DFT results

formula; space group; case; method; remark; result
AlGa4Pd; I4/mcm; neutral Ga-on-Pd antisite (GaPd), supercell size: 24 atoms; HSE06; doubtful; density of states within about 0.4 eV of the Fermi energy 0.245 states/eV per atom
VW3; Fm-3m; neutral W-on-vanadium antisite (W_V), supercell size: 32 atoms; OFR2; -; density of states within about 0.4 eV of the Fermi energy 0.437 states/eV per atom
Ca3Ge3Pt2; P21/m; -; PBEsol; -; density of states within about 0.4 eV of the Fermi energy 0.500 states/eV per atom
Ca4Cu3Al; Pmm2; Pt substituting for Cu (site 1 of 3), 1 in 12; PBEsol; -; density of states within about 0.4 eV of the Fermi energy 0.646 states/eV per atom
Bi2CuZr6; P31m; As substituting for Bi (AsBi), substitution level 1/6; PBEsol; -; density of states within about 0.4 eV of the Fermi energy 0.848 states/eV per atom
Co3CuS8; R-3; Te substituting for S (next to 3 Co and 1 S), 1 in 16; AM05; -; density of states within about 0.4 eV of the Fermi energy 0.570 states/eV per atom
Ag3Cu4; R3; Au substituting for Cu (site 1 of 2), 1 in 16; HSE06; -; density of states within about 0.4 eV of the Fermi energy 0.230 states/eV per atom
ordered ScSe0.75S0.25; Cmmm; neutral Se vacancy (VSe) (site 2 of 2), supercell size: 32 atoms; MS-B86bl; -; density of states within about 0.4 eV of the Fermi energy 0.547 states/eV per atom
Sc3ZrN4; Cmmm; neutral Sc vacancy (site 2 of 2), 32-atom cell; HSE06; -; density of states within about 0.4 eV of the Fermi energy 0.073 states/eV per atom
TaNb7C4; Cm; close pair; r2SCAN+SOC; -; density of states within about 0.4 eV of the Fermi energy 0.344 states/eV per atom
YCu2Ga2; P4/nmm; neutral Ga-on-Cu antisite (4-fold site), 30-atom cell; PBEsol; -; density of states within about 0.4 eV of the Fermi energy 0.425 states/eV per atom
InNb3; Pm-3n; Hf substituting for In (HfIn), substitution level 1/8; r2SCAN+SOC; -; density of states within about 0.4 eV of the Fermi energy 1.133 states/eV per atom
Co4Pd3Ni3; P3m1; -; HISS; -; "density of states within about 0.4 eV of the Fermi energy 0.302 states/eV per atom; spin polarization near the Fermi level -26.48 %; maximum spin magnetic moment on a single atom 2.170 Bohr magnetons"
Ta4Te10W; Cm; Bi substituting for Te (BiTe) (site 5 of 10), substitution level 1/30; rVV10; -; density of states within about 0.4 eV of the Fermi energy 0.641 states/eV per atom
TaNbSi3C5; P3m1; W substituting for Ta, 1 in 4; r2SCAN; -; density of states within about 0.4 eV of the Fermi energy 0.321 states/eV per atom
Ge2NbSb2Zr; P4mm; neutral Nb-on-Zr antisite (NbZr), supercell size: 24 atoms; HSEsol; -; density of states within about 0.4 eV of the Fermi energy 0.244 states/eV per atom
As2Se3SiY6; C2/m; -; HISS; -; density of states within about 0.4 eV of the Fermi energy 0.239 states/eV per atom
LaFeSi3; I4mm; neutral La vacancy, 25-atom cell; v2-sregTM; doubtful: the average over energy may be far from the value at the Fermi level itself, and can even change the other way; density of states within about 0.4 eV of the Fermi energy 0.574 states/eV per atom
Ba2La4O2Sb3; I4/mmm; neutral O self-interstitial (O_i), supercell size: 33 atoms; r2SCAN+D3(BJ); -; density of states within about 0.4 eV of the Fermi energy 0.334 states/eV per atom
CaGe2P2; R-3m; -; r2SCAN+SOC; -; density of states within about 0.4 eV of the Fermi energy 0.099 states/eV per atom
CoCuO3; R-3; -; HSE06; -; density of states within about 0.4 eV of the Fermi energy 0.548 states/eV per atom
S4Se4TaW3; Pmm2; -; rev-vdW-DF2; -; density of states within about 0.4 eV of the Fermi energy 0.313 states/eV per atom
A15 Nb3Te; -; Se substituting for Te (SeTe), with 25% selenium; HSE06; -; density of states within about 0.4 eV of the Fermi energy 0.439 states/eV per atom
AgFe5NiPt3; Pmm2; -; HSE06; -; "density of states within about 0.4 eV of the Fermi energy 0.397 states/eV per atom; spin polarization near the Fermi level -52.83 %; maximum spin magnetic moment on a single atom 3.408 Bohr magnetons"